Simulation summary

Calculations on TiBr4 adsorbed on Al-terminated γ-TiAl(110) precovered with 8.8 CH3 per nm² (1.37 nm² cell) with rev-vdW-DF2 (remark: the surface itself rearranges; the layer rearranges into a lower form than its reference; the search may have missed a lower arrangement of the layer; may include a further rebuilding of the surface; the layer is metastable) yield a longest titanium-bromine bond length in the adsorbate of 2.40 Å.
Calculations on an O atom (bonded to 3 Ga; 3.68 Å from the defect) at an O vacancy holding two H (charge 0; as two H on metals; the missing O was bonded to 1 In, 1 Ga and 2 Zn; nearest metals Zn at 1.9 Å, Zn at 2.0 Å, In at 2.2 Å, Ga at 2.3 Å and Ga at 3.6 Å) in amorphous In-Ga-Zn-O (In:Ga:Zn = 1:4:1) with r²SCAN (remark: not checked against measurements; a learned potential made the glass; includes a lasting rearrangement of the glass; with the core hole its sign may differ) yield an initial-state O 1s core-level binding energy shift relative to the O average in the defect-free film of -0.19 eV and an initial-state O 1s core-level binding energy shift relative to the same atom in the defect-free structure of -0.47 eV.
With r²SCAN+rVV10, we obtain for the etch step (*O)2SiF2 + HF(g) + H2O(g) → (*O)SiF3 + *OH + H2O(g) (HF breaking the Si-O back bond, with H2O as the proton's relay; once the site has reacted with 1 HF) on amorphous SiO2 with a surface concentration of 1.4 free –OH sites/nm² (at the Si that starts bonded to F at 1.58, F at 1.58, O at 1.59 and O at 1.60 Å, whose 1.60 Å bond breaks, 1.45 nm² cell) (remark: one patch of a glass that a learned potential made; one site of one small amorphous model; the surface is metastable, as it has a lower form) a dipole moment change Δμ_z per cell (z pointing out of the surface, after minus before the step, any volatile product removed) of 0.10 e Å.
With rev-vdW-DF2, we obtain for the band of the Mo-O stretch of O bonded to Mo (one mode per cell) at the reacting site after the step MoO2Cl2 → MoO2Cl* + Cl* on bare (010) surface of β-Ga2O3 (1.4 nm² cell) (remark: not checked against measurements; other bonds also changed, which the equation doesn't show; the product may have lower forms) an IR intensity per cell with the field normal to the surface of 54 km/mol.
Calculations on OSi2≡Si• centre near the SiO2 interface on Si(001) (model 3) (0.7 Å into the Si from interface 2, total charge 0, reaction: Si-H + HF → Si-F + H2) with r²SCAN + transition-state theory with a kT/h prefactor (remark: one path at one site in one model; an end point may not be fully relaxed; not checked against measurements) yield a log10 of the zero-point-energy-corrected forward reaction frequency in Hz (s⁻¹) at 125 °C of -1.0 and a log10 of the zero-point-energy-corrected forward reaction frequency in Hz (s⁻¹) at 400 °C of 4.9.
Calculations on a Ga atom (neighbours O at 1.91, 1.92, 1.95 and 1.96 Å; H at 1.66 Å; nearest metal Ga at 3.17 Å; 1.66 Å from the defect) at interstitial H (charge -1; as H on metal; nearest metals Ga at 1.7 Å, In at 1.9 Å, Zn at 2.8 Å, Zn at 2.9 Å and Zn at 3.2 Å) in amorphous In-Ga-Zn-O (In:Ga:Zn = 1:1:2) with r²SCAN ΔSCF (remark: not checked against measurements; a learned potential made the glass; usually not the lowest form at this charge; without the cell's charged background, about 0.2 eV higher per unit of positive charge) yield a Ga 2p binding energy relative to the average for gallium in the defect-free film of -0.04 eV.
Calculations on a pair made of a carbon dopant on a nitrogen site and an yttrium dopant on an aluminum site (CN–YAl) in w-aluminum nitride (in its lowest form at each charge) with r²SCAN (remark: its two charges lie on unlike sites or axes; not checked against measurements) yield a (3+/0) thermodynamic transition level above the valence band edge of 0.04 eV, a pressure coefficient of ε(+3/0) − E_V of -7 meV/GPa and a d(E_C − E_T)/dp, +3/0 level of 49 meV/GPa.
With B3LYP-D4/C-PCM, we obtain for the fifth transition state in the aqueous oxidation of the Ge-Si bond of Ge(OH)F2-SiH3 (a cluster model of SiGe) by H2O2 (3 further explicit waters, etchant at 1 mol/L, multistep oxidation; at this point: Ge-O forms, O-O breaks and 3 H transfers) a length of the Ge–Si bond to the leaving group of 4.495 Å, a magnitude of the imaginary wavenumber of 464 cm⁻¹, a Ge-O distance (forming bond) of 2.155 Å and an angle between the forming bond and the leaving-group bond of 77 degrees.
Calculations on an isolated Ag adatom on Os(0001) with r²SCAN+rVV10 yield an adatom–Os bond length (shortest) at the lowest-barrier diffusion transition state of 2.68 Å, an adatom height at the transition state of the easiest hop, relative to the clean surface's outermost atom of 2.27 Å, a Bader partial charge at the lowest-barrier hop's transition state of 0.14 e and a magnitude of the adatom's Hirshfeld spin moment at the transition state of the lowest-barrier hop of 0.00 μB.
Calculations on adsorbed atomic P on the (0001) surface of Ru (P63/mmc) (unreconstructed, with the B step (close-packed, with a triangular microfacet), on the vicinal (01-19) surface with terraces 10.5 Å wide on average, between A and B steps in turn, one P per 8.1 Å of step) with r²SCAN+rVV10 on rescaled PBEsol geometries (remark: this method missed its lab check) yield a step binding energy (most stable step site vs. most stable terrace site, positive if the step is favored) of 0.37 eV, a change in step line energy upon P segregation from the terrace to the step edge of -46 meV/Å, a log10 enrichment factor of the preferred step site over the preferred terrace site from dilute-limit Boltzmann statistics at 25 °C of 6.2, a log10 enrichment factor of the preferred step site over the preferred terrace site from dilute-limit Boltzmann statistics at 200 °C of 3.9 and a log10 enrichment factor of the preferred step site over the preferred terrace site from dilute-limit Boltzmann statistics at 400 °C of 2.8.
Calculations on the gas-phase protolysis Al(CH3)2(OH) + H2O → Al(CH3)(OH)2 + CH4 with transition-state theory with Eckart tunneling on PBE0-D3(BJ)//ωB97X-D3(BJ) (remark: the same calculation in ωB97M-V missed its lab check on rates; overstated, as the saddle lies below the reactants) yield a log10 of the high-pressure-limit rate constant (cm³ molecule⁻¹ s⁻¹) at 100 °C of -12.0, a log10 of the high-pressure-limit rate constant (cm³ molecule⁻¹ s⁻¹) at 200 °C of -12.3, a log10 of the high-pressure-limit rate constant (cm³ molecule⁻¹ s⁻¹) at 300 °C of -12.4 and a log10 of the high-pressure-limit rate constant (cm³ molecule⁻¹ s⁻¹) at 400 °C of -12.5.
Calculations on the gas-phase dissociative electron attachment e⁻ + SeMePh → SeMe⁻ + Ph with ωB97M-V//ωB97X-D3(BJ) (remark: not checked against measurements) yield an E_th (thermochemical, 0 K) of 1.45 eV.
Calculations on the reaction AlCl* → Al* + Cl* on Al-terminated D023-ZrAl3(110) with RPBE//rev-vdW-DF2 yield an activation energy (E_a) relative to the adsorbed reactant state of 0.37 eV and a transition-state level on the energy profile, with the gas-phase reactant as zero of -1.25 eV.
Calculations on Si2Cl6 adsorbed on the Ni/Si-terminated (111) surface of NiSi at an acetylacetonate precoverage of 1.9 nm⁻² (1.54 nm² cell, acac: acetylacetonate) with rev-vdW-DF2 yield a q_ads (Bader) of -0.03 e, an adsorption-induced work function shift Δφ of 0.16 eV and a top harmonic vibrational frequency of the adsorbed species of 595 cm⁻¹.
Calculations on the etch step XeF2(g) → F (on 1 Si) + XeF (on 1 C) (XeF2 breaking its Xe-F bond) on clean (11-20) surface of 4H-SiC (1.07 nm² cell) with RPBE//r²SCAN+rVV10 (remark: not checked against measurements) yield a reaction energy from the separated reactants to the product of -3.13 eV.
With r²SCAN, we obtain for oxygen vacancy (V_O) close to the interface between amorphous La2O3 and amorphous SiO2 (0.1 Å into the amorphous SiO2 from interface 2, at a site bonded to 2 La + 1 Si) (remark: one site in one model; a metastable level in HSE06; not converged with the cell's size; the same calculation in HSE06 missed its lab check) a (+1/0) charge transition level above the VBM of amorphous La2O3 of 1.99 eV.